{"formula": "zirconium monosulfide", "sg": "P4/nmm, No. 129", "case": "wavelength: 930, thickness: 10", "xc": "DFT-r2SCAN", "least plasma energy over polarisations [eV]": 2.69, "ratio of the second-greatest to the greatest of the three principal plasma energies": 1, "width of the clear window above the lowest plasmon [eV]": 0.00, "reflectance at 930 nm [%]": 61, "plasmonic quality −ε1/ε2 at 930 nm": 0.41, "lightness L*": 82}
{"formula": "Sr2RuNbO6", "sg": "P21/c, No. 14", "case": "wavelength: 633, thickness: 10", "xc": "DFT-r2SCAN", "least plasma energy over polarisations [eV]": 2.07, "ratio of the second-greatest to the greatest of the three principal plasma energies": 0.96, "width of the clear window above the lowest plasmon [eV]": 0.98, "reflectance at 633 nm [%]": 32, "plasmonic quality −ε1/ε2 at 633 nm": 0.00, "lightness L*": 58}
{"formula": "SrHf3N4", "sg": "R-3m", "xc": "DFT-r2SCAN", "least plasma energy over polarisations [eV]": 4.38, "ratio of the second-greatest to the greatest of the three principal plasma energies": 1, "share of sunlight that a flat surface absorbs [%]": 34, "transmittance of daylight through a film 10 nm thick [%]": 86, "plasmonic quality −ε1/ε2 at 633 nm": 2.65, "reflectance at 633 nm [%]": 79}
{"formula": "ScHf3N4", "sg": "Cmmm, No. 65", "xc": "DFT-r2SCAN", "least plasma energy over polarisations [eV]": 7.30, "ratio of the second-greatest to the greatest of the three principal plasma energies": 0.94, "share of sunlight that a flat surface absorbs [%]": 13, "transmittance of daylight through a film 200 nm thick [%]": 0.00, "plasmonic quality −ε1/ε2 at 555 nm": 8.96, "reflectance at 555 nm [%]": 93}
{"formula": "full-Heusler Ni2HfSn", "sg": "Fm-3m", "case": "wavelength: 555, thickness: 200", "xc": "DFT-PBEsol", "least plasma energy over polarisations [eV]": 4.11, "ratio of the second-greatest to the greatest of the three principal plasma energies": 1, "reflectance at 555 nm [%]": 46, "plasmonic quality −ε1/ε2 at 555 nm": 0.00, "lightness L*": 73.1, "redness a*": 3}
{"formula": "CuIn2Se4", "sg": "Fd-3m", "xc": "r²SCAN+rVV10", "least plasma energy over polarisations [eV]": 2.23, "ratio of the second-greatest to the greatest of the three principal plasma energies": 1, "share of sunlight that a flat surface absorbs [%]": 68, "transmittance of daylight through a film 10 nm thick [%]": 77, "plasmonic quality −ε1/ε2 at 633 nm": 0.00, "reflectance at 633 nm [%]": 16}
{"formula": "Sn5SbTe4", "sg": "I4/m, No. 87", "case": "wavelength: 633, thickness: 10", "xc": "r²SCAN+rVV10", "least plasma energy over polarisations [eV]": 3.65, "ratio of the second-greatest to the greatest of the three principal plasma energies": 0.82, "reflectance at 633 nm [%]": 78, "plasmonic quality −ε1/ε2 at 633 nm": 0.77, "lightness L*": 88, "redness a*": 5}
{"formula": "PrThPd6", "sg": "P4/mmm", "xc": "DFT-r2SCAN", "least plasma energy over polarisations [eV]": 3.47, "ratio of the second-greatest to the greatest of the three principal plasma energies": 1, "share of sunlight that a flat surface absorbs [%]": 52, "transmittance of daylight through a film 10 nm thick [%]": 17, "plasmonic quality −ε1/ε2 at 633 nm": 0.00, "reflectance at 633 nm [%]": 51}
{"formula": "YB2C2", "sg": "P4/mbm", "xc": "DFT-r2SCAN", "least plasma energy over polarisations [eV]": 5.20, "ratio of the second-greatest to the greatest of the three principal plasma energies": 1, "share of sunlight that a flat surface absorbs [%]": 48, "transmittance of daylight through a film 10 nm thick [%]": 66, "plasmonic quality −ε1/ε2 at 633 nm": 0.01, "reflectance at 633 nm [%]": 45}
{"formula": "Sr2TaNb4O9", "sg": "P4/mmm, No. 123", "xc": "r²SCAN+rVV10", "least plasma energy over polarisations [eV]": 0.95, "ratio of the second-greatest to the greatest of the three principal plasma energies": 1, "share of sunlight that a flat surface absorbs [%]": 62, "transmittance of daylight through a film 10 nm thick [%]": 48, "plasmonic quality −ε1/ε2 at 633 nm": 0.00, "reflectance at 633 nm [%]": 31}
{"formula": "rock salt mercury(II) telluride", "xc": "r²SCAN+rVV10", "least plasma energy over polarisations [eV]": 6.38, "ratio of the second-greatest to the greatest of the three principal plasma energies": 1, "share of sunlight that a flat surface absorbs [%]": 38, "transmittance of daylight through a film 200 nm thick [%]": 0.00, "plasmonic quality −ε1/ε2 at 555 nm": 0.00, "reflectance at 555 nm [%]": 61}
{"formula": "Pd5Te2", "sg": "C2/m, No. 12", "xc": "DFT-r2SCAN", "least plasma energy over polarisations [eV]": 3.09, "ratio of the second-greatest to the greatest of the three principal plasma energies": 0.94}
{"formula": "NdCo2Ge2", "sg": "I4/mmm, No. 139", "case": "wavelength: 633, thickness: 10", "xc": "DFT-PBEsol", "least plasma energy over polarisations [eV]": 3.15, "ratio of the second-greatest to the greatest of the three principal plasma energies": 0.64, "reflectance at 633 nm [%]": 46, "plasmonic quality −ε1/ε2 at 633 nm": 0.00, "lightness L*": 71, "redness a*": 6}
{"formula": "perovskite SrIrO3", "xc": "DFT-r2SCAN", "least plasma energy over polarisations [eV]": 2.11, "ratio of the second-greatest to the greatest of the three principal plasma energies": 0.98, "share of sunlight that a flat surface absorbs [%]": 66, "transmittance of daylight through a film 200 nm thick [%]": 0.00, "plasmonic quality −ε1/ε2 at 555 nm": 0.00, "reflectance at 555 nm [%]": 34}
{"formula": "aluminium diboride", "sg": "P6/mmm, No. 191", "xc": "DFT-r2SCAN", "least plasma energy over polarisations [eV]": 8.44, "ratio of the second-greatest to the greatest of the three principal plasma energies": 0.80, "share of sunlight that a flat surface absorbs [%]": 23, "transmittance of daylight through a film 10 nm thick [%]": 59, "plasmonic quality −ε1/ε2 at 250 nm": 0.00, "reflectance at 250 nm [%]": 32}
{"formula": "Mg5Ta3N8", "sg": "R-3m, No. 166", "case": "wavelength: 633, thickness: 10", "xc": "DFT-r2SCAN", "least plasma energy over polarisations [eV]": 2.70, "ratio of the second-greatest to the greatest of the three principal plasma energies": 1, "width of the clear window above the lowest plasmon [eV]": 0.25, "reflectance at 633 nm [%]": 17, "plasmonic quality −ε1/ε2 at 633 nm": 0.00, "lightness L*": 53}